First-principles data

At the HSE06-D3(BJ)//r2SCAN+rVV10 with a CCSD(T) cluster correction level, the etch step (*O)2SiCl2 + HCl(g) + H2O(g) → (*O)SiCl3 + *OH + H2O(g) (HCl breaking the Si-O back bond, with H2O as the proton's relay; once the site has reacted with 1 HCl) on α-cristobalite SiO2(101) at a single-silanol coverage of 4.9 groups/nm² (1.63 nm² slab model) (remark: not checked against measurements; a better way to the gas may need less) shows a desorption energy of the gaseous product of 0.56 eV.

According to HSE06 hybrid DFT, substitutional S complexed with substitutional Ga (SSi–GaSi) in diamond cubic Si (total spin moment of 0 μB in the +1 charge state and 1 μB in the 0 charge state) (remark: such energies were too low in their lab check) has a vertical emission energy if radiative (electron capture at charge +1) of 0.13 eV, a vertical photoionization energy (electron release from charge 0) of 0.21 eV, a vertical emission energy if radiative (hole capture at charge 0) of 0.93 eV and a vertical photoionization energy (hole release from charge +1) of 1.01 eV.

At the r2SCAN with HSE06 band edges level, Ir on Hf's site in HfO2 (space group P42/nmc) (remark: such peaks were too low in GaN) shows an emission peak if radiative (electron capture at charge 0) of 2.34 eV.

According to rev-vdW-DF2, cyclo[CCCHCHCH]* on Co/Si-terminated CoSi2(110) (remark: this method missed its lab check; the surface itself rearranges) has a formation energy (against CH4(g) and H2(g)) of 5.42 eV.

At the LAK on r2SCAN geometries level, an O atom (bonded to 4 Zn at 1.88 to 2.13 Å) in amorphous In-Zn oxide (In:Zn = 1:5) (defect-free, quenched sample 4) (remark: such values missed their lab check; a learned potential made the glass) shows a quadrupole coupling C_Q of ¹⁷O of 3.42 MHz.

At the r2SCAN meta-GGA level, an H atom (of a hydroxyl; nearest O at 1.003 and 1.59 Å; its O has In at 2.14 Å (which has 5 O), In at 2.18 Å (6 O), In at 2.59 Å (6 O)) at interstitial H (charge -1; as a hydroxyl; nearest metals In at 2.6 Å, In at 2.6 Å, In at 2.6 Å, Ga at 2.7 Å and Zn at 2.9 Å) in amorphous In-Ga-Zn oxide (In:Ga:Zn = 5:1:6) (remark: such values missed their lab check, which had only other elements; a learned potential made the glass; it may ionize in a larger cell; metals trap two of the electrons, and in HSE06 such forms are almost never as stable as charge +1; includes a lasting rearrangement of the glass) shows a quadrupole coupling C_Q of ²H of 0.183 MHz and a field-gradient asymmetry η of 0.06.

At the ωB97X-D3(BJ) level, the gas-phase adduct of InCl2F with HCl preceding protonolysis to InCl3 and HF (spin multiplicity 1) shows an entropy at 298 K and 1 bar relative to the separated reactants of -127.1 J/(mol K) and a total Hirshfeld charge on the first reactant's atoms of -0.17 e.

At the HSE06 hybrid DFT level, Zn replacing Al complexed with La replacing Al (ZnAl–LaAl) in alpha-Al2O3 (space group R-3c, no. 167) (charge 0, spin 1/2, about C1 symmetry, nucleus: Al with 6 O at 1.85 to 1.96 Å, 1.9 Å from the atom with the most spin) (remark: the isotropic part lacks core polarization) shows an isotropic ²⁷Al hyperfine coupling a of -12.0 MHz and an axial ²⁷Al hyperfine coupling b (A∥ = a + 2b) of 1.98 MHz.

At the PBEsol ΔSCF on HSE06 geometries level, a Si atom (bonded to 4 C at 1.88 to 1.91 Å; 4.5 Å from the defect's centre; 6.8 Å into the 4H-SiC from the interface) at interstitial H (charge +1; 4.8 Å into the 4H-SiC from the interface) in a stack of nitrided 4H-SiC(11-20)/SiO2 stack (remark: atoms' shifts narrowly missed their lab check; one small model of the interface; the frozen core made Si's shifts 12% too large in test molecules) shows a core-level Si 2p binding-energy shift (relative to the mean line inside the 4H-SiC without the defect) of 0.37 eV, an initial-state part of the Si 2p shift (relative to the mean line inside the 4H-SiC without the defect) of 0.39 eV and a final-state (screening) part of the Si 2p shift (relative to the mean line inside the 4H-SiC without the defect) of -0.02 eV.

According to r2SCAN molecular dynamics, the recoil ejection of CuN from the surface of copper (111) (clean starting surface, added nitrogen coverage 4.6 nm⁻²) (outward-normal kick to the whole CuN group incl. shared ligands, 8 Cu-Cu, 1 Cu-N and 3 N-Cu bonds to the surface, Cu 0.27 Å below the highest atom, 0.66 nm² cell, 0 K, single trajectory at 8.228 eV recoil, departing fragment = kicked atoms plus ligands still attached, minus any that broke away) has a force pulling the departing fragment back (at 12.98 fs) of 3.18 eV/Å, a force pulling the departing fragment back (at 25.29 fs) of 4.43 eV/Å, a force pulling the departing fragment back (at 40.85 fs) of 4.32 eV/Å, a force pulling the departing fragment back (at 61.94 fs) of 1.02 eV/Å, a force pulling the departing fragment back (at 87.2 fs) of 1.21 eV/Å and a force pulling the departing fragment back (at 118.08 fs) of 0.26 eV/Å.

At the G0W0@ωB97X-D3(BJ)//ωB97X-D3(BJ) level, gaseous SiCl(NH2)3 (name: triaminochlorosilane) (remark: not checked against measurements) shows a binding energy of occupied level 12 (counted from the highest, with levels of like energy grouped) of 24.7 eV, a binding energy of occupied level 13 (counted from the highest, with levels of like energy grouped) of 26.6 eV and a binding energy of occupied level 14 (counted from the highest, with levels of like energy grouped) of 27.5 eV.

According to HSE06 hybrid DFT, an O vacancy with added Se near the interface of amorphous SiO2 on amorphous InGaZnO4 (1.3 Å into the amorphous InGaZnO4 from interface 1) (remark: one site in one model) has a net spin moment (charge state +1) of 1 μB, a length of the Se atom's shortest bond, to In (charge state +1) of 2.612 Å, an intrinsic atomic orbital (IAO) charge of the Se atom (charge state +1) of -0.12 e and a largest Hirshfeld spin of one atom, on Se (charge state +1) of 0.63 μB.

According to B2GP-PLYP-D3(BJ)//ωB97X-D3(BJ), the gas-phase dissociative electron attachment e⁻ + Te(NH2)(OtBu) → Te(OtBu)⁻ + NH2 (remark: not checked against measurements) has a thermochemical threshold energy at 0 K of 0.58 eV.

At the harmonic transition-state theory on RPBE//rev-vdW-DF2 level, the SiH4* → SiH3* + H* step on Si-terminated t-MoSi2(112) at a (CH3)3CN precoverage of 2.4 nm⁻² (lateral cell area: 1.65 nm²) (remark: the reactant is unbound in this method, so this means little) shows a log10 of the forward rate constant in s⁻¹ (200 °C) of -3.9, a log10 of the forward rate constant in s⁻¹ (300 °C) of -1.3 and a log10 of the forward rate constant in s⁻¹ (400 °C) of 0.4.

According to r2SCAN ΔSCF on HSE06 geometries, an O atom (bonded to 1 Si at 1.58 Å and 1 Hf at 2.03 Å with an angle of 114°; 3.2 Å from the defect's centre; 0.3 Å into the amorphous SiO2 from the interface) at an O vacancy with 2 Al in place of 2 Hf beside it (charge 0; 1.3 Å into the monoclinic HfO2 from the interface) in a stack of layer of (001)-oriented m-HfO2 with an amorphous SiO2 underlayer (remark: atoms' shifts narrowly missed their lab check; one small model of the interface) has a core-level O 1s binding-energy shift (relative to the same atom without the defect) of -0.66 eV.

At the rev-vdW-DF2 level, surface-bound atomic silicon on ruthenium (10-11) (Si coverage 1.5 atoms/nm², lowest-energy site) (remark: this method missed its lab check on pure metals) shows an adsorption energy (Si taken from solid Si, negative if exothermic) of -1.82 eV.

At the r2SCAN ΔSCF on r2SCAN+rVV10 geometries level, an N atom (bonded to 2 C and Si, and to Si of the surface; one of 2 alike) of intact adsorbed SiMe2(NMe2)2 on pristine (0001) facet of β-phase Si3N4 (surface coverage 0.67 nm⁻²) (remark: not checked against measurements; the surface is metastable, as it has a lower form; at best metastable, as a reacted form is lower) shows a core-level N 1s binding-energy shift (relative to N bonded to 2 C and Si in gaseous SiMe2(NMe2)2) of 2.10 eV, an initial-state part of the N 1s shift (relative to N bonded to 2 C and Si in gaseous SiMe2(NMe2)2) of 3.66 eV and a final-state (screening) part of the N 1s shift (relative to N bonded to 2 C and Si in gaseous SiMe2(NMe2)2) of -1.56 eV.

According to TASK on r2SCAN geometries, GaSb (F-43m) with Ge on 6.25% of the Sb sites (1.1×10²¹ cm⁻³) (periodic array of neutral dopants, at the undoped r2SCAN+rVV10 lattice, no spin-orbit coupling) (remark: the same calculation in HSE06 missed its lab check) has a calculated change in the band gap (undoped host with as many holes in jellium) of 0.002 eV, a rise of the absorption edge (undoped host with as many holes in jellium) of 0.732 eV, an optical effective mass (undoped host with as many holes in jellium) of 0.336 m_e and a unscreened plasma energy (undoped host with as many holes in jellium) of 2.12 eV.

According to LAK on r2SCAN geometries, an H atom (neighbours Ga at 1.54 Å (which has 3 O); nearest O at 2.46 and 2.55 Å) at an O vacancy holding one H (charge +1; as H on metal; the missing O was bonded to 3 Ga; nearest metals Ga at 1.8 Å, Ga at 2.1 Å, Ga at 2.4 Å, Ga at 3.2 Å and Ga at 3.5 Å) in am-Ga2O3 (remark: such values missed their lab check, which had only other elements; a learned potential made the glass) has a quadrupole coupling C_Q of ²H of 0.084 MHz and a field-gradient asymmetry η of 0.04.

At the HSE06 on r2SCAN geometries level, Sc substituting for Si at an a-type threading edge dislocation (TED) in SiC (space group P63mc, no. 186) (4H polytype, b = 1/3⟨11-20⟩, line direction [0001], slip plane (1-100), lowest-energy core found, defect spacing 10.1 Å along the line) (remark: the same calculation in r2SCAN missed its lab check in Si; may not be converged with the cell's size; a better reconstructed core would probably bind less) shows a binding energy to the dislocation (positive if they attract, Fermi level 0.97 eV above the valence band) of 4.15 eV and a binding energy to the dislocation (positive if they attract, Fermi level 1.89 eV above the valence band) of 4.11 eV.

At the HSE06 hybrid DFT level, Sc replacing Mg complexed with B replacing Mg (ScMg–BMg) in MgO (space group Fm-3m, no. 225) (charge +1, spin 1/2, about Cs symmetry, nucleus: O with 5 Mg at 1.97 to 2.05 Å, 2.77 Å from the atom with the most spin) shows a principal ¹⁷O hyperfine value (smallest in size) of -35.7 MHz, a principal ¹⁷O hyperfine value (middle in size) of -35.7 MHz, a principal ¹⁷O hyperfine value (largest in size) of -49.4 MHz and a core-polarization part of the isotropic ¹⁷O hyperfine coupling of 2.93 MHz.

At the LAK with a full core hole on r2SCAN geometries level, an O atom (neighbours Ga at 1.81 Å (which has 4 O), Zn at 1.92 Å (4 O), Ga at 1.95 Å (5 O)) in amorphous Ga-Zn oxide (Ga:Zn = 1:1) (defect-free, quenched sample 4, 1 eV broadening, energy scale calibrated to ZnO's measured peak) (remark: not checked against measurements; a learned potential made the glass) shows a peak cross-section of the O K-edge absorption (1st of 5 peaks) of 0.96 Mb, a peak cross-section of the O K-edge absorption (2nd of 5 peaks) of 0.90 Mb, a peak cross-section of the O K-edge absorption (3rd of 5 peaks) of 0.80 Mb, a peak cross-section of the O K-edge absorption (4th of 5 peaks) of 0.39 Mb and a peak cross-section of the O K-edge absorption (5th of 5 peaks) of 0.40 Mb.

At the r2SCAN+rVV10 level, the clean TiO2-terminated tetragonal SrTiO3(001) surface after substitution of 7.4 O nm⁻² by 2 Cl each (A = 1.21 nm² per surface cell) (remark: a rebuilt layer, which a real surface needn't reach; from a provisional projection) shows a mean ICOHP of the intact back bonds to O before the modification (lifted surface Ti bonded to 3 Cl of the added atoms) of -4.58 eV and a mean ICOHP of the intact back bonds to O after the modification (lifted surface Ti bonded to 3 Cl of the added atoms) of -6.93 eV.

According to r2SCAN+rVV10, CoCp2 adsorbed on GaN(0001), with OH on three in four of the top Ga atoms and H2O on the rest (intact molecule, surface coverage 0.95 nm^-2) (remark: the gap nearly closes, so it's sensitive to the cell and method; the slab has an unscreened polarization field; the surface is metastable, as it has a lower form) has a deformation energy of the surface of 0.02 eV, a deformation energy of the adsorbate of 0.01 eV, an interaction energy of the deformed adsorbate and surface of -0.63 eV and a nonlocal dispersion term of the adsorption energy of -0.38 eV.

At the DFT-LDA level, tetragonal (P42/nmc) HfO2 with Al on 12.5% of the cation sites and compensating vacancies on 3.12% of the O sites (clamped to the polar phase's (111) plane at +2% biaxial strain, in its own lowest orientation, one quasi-random Hf28Al4O62 cell) (remark: not checked against measurements; the tetragonal cell is distorted, and is tetragonal only on average) shows a calculated band gap (counting any defect levels) of 4.28 eV.

According to ωB97M-V/SMD//B3LYP-D4, TS1 (GaCl2(H2O)-OGa(OH)2(H2O) + HCl, Ga–O cleavage, Ga2O3 cluster model, aq.) (3 further explicit waters, etchant at 1 mol/L, its parts already together, a path on which the metal first binds the new group; at this point: Ga-Cl forms) has a Ga-O Wiberg bond order (bond to the leaving group) of 0.47, an intrinsic atomic orbital charge on the central Ga of 0.97 e, an intrinsic atomic orbital charge on the leaving O of -0.81 e and a Ga-Cl Wiberg bond order (forming bond) of 0.32.

According to r2SCAN with semicore states, an O atom (bonded to 1 In and 2 Ga at 1.87 to 2.17 Å) in amorphous In-Ga mixed oxide with a molar In-to-Ga ratio of 1:1 (sample 7, generated by quenching, no defect introduced) (remark: such values missed their lab check; a learned potential made the glass) has a quadrupole coupling C_Q of ¹⁷O of -3.93 MHz.

At the BEEF-vdW on rev-vdW-DF2 geometries level, an ordered monolayer of the phosphonic acid C12H11O3P (R-PO(OH)2 → RPO3H* + H*, R = biphenyl-4-yl, H* on a surface anion) on bare monoclinic ZrO2(-111) (remark: this kind of calculation missed its lab check; at one density or more, a proton has passed between the heads, so the equation gives their average form; at one density or more, protons moved, so the layer isn't quite the equation's product) shows a packing density with the lowest energy per molecule (out of 2.25 and 4.51) of 2.25 molecules/nm².

At the DD-PBE0 level, the N_O defect in a-In-Ga-Zn-O with a cation ratio of In:Ga:Zn = 2:1:3 (substitutional on O, original coordination Ga 1.86 Å / Zn 1.95 Å / Ga 1.95 Å) (remark: a learned potential made the glass; not checked against measurements, and a related check on crystals missed; one site in one model) shows a transition level below conduction band (+1/-1) of 0.83 eV and a transition level above valence band (+1/-1) of 2.16 eV.

According to r2SCAN with half a core hole, an O atom (of a hydroxyl; neighbours In at 2.20 Å (which has 6 O), In at 2.20 Å (7 O), In at 2.48 Å (6 O); H at 0.989 Å; 0.99 Å from the defect) at interstitial H (charge +1; as a hydroxyl; nearest metals In at 2.5 Å, In at 2.6 Å, Ga at 2.6 Å, In at 3.0 Å and In at 3.3 Å) in amorphous In-Ga mixed oxide with a molar In-to-Ga ratio of 2:1 (spectrum broadened by 1 eV, photon energies calibrated using the experimental ZnO peak) (remark: not checked against measurements; a learned potential made the glass) has a peak cross-section of the O K-edge absorption (1st of 2 peaks) of 0.91 Mb and a peak cross-section of the O K-edge absorption (2nd of 2 peaks) of 1.43 Mb.

At the HSE06 hybrid DFT level, interstitial O near the interface of Al2O3 on Si(001) (1.9 Å into the Si from interface 2, the lower (001) face of Si against Al2O3, bonded to 2 Si at charge 0, bonded to 2 Si at charge -2) (remark: one site in one model; includes a wider rearrangement of the stack; its rebonding leaves an atom further out short of a bond; not converged with the cell's size; its depth differs with its charge; this method missed its lab check; includes rebonding) shows a mass-weighted displacement ΔQ between the charge states (0/-2) of 16.4 amu^½ Å.

At the r2SCAN on r2SCAN+rVV10 geometries level, the adsorbed product of the step N-TaCl4* + H → N-TaCl3* + HCl (earlier: TaCl5 binds at N-H and loses Cl as HCl) on θ-TaN(0001), with a full layer of NH in the places of the next N (surface coverage 1.12 nm⁻²) (remark: an idealized termination; the program warned about the relaxation's electronic state; the product may have lower forms) shows a work function with the adsorbate of 5.70 eV.